1. Nb2 Se1, (100) surface slab, ~14 Å thick, outermost Nb replaced by Ta: PBEsol mean distance to the nearest neighbour 2.652 Å, height between the outermost atoms 11.85 Å, distance from a replaced site to the nearest atom of the rest of the film 2.637 Å
2. RuB, (11-20) film, about 7 Å thick: rev-vdW-DF2 work function 4.71 eV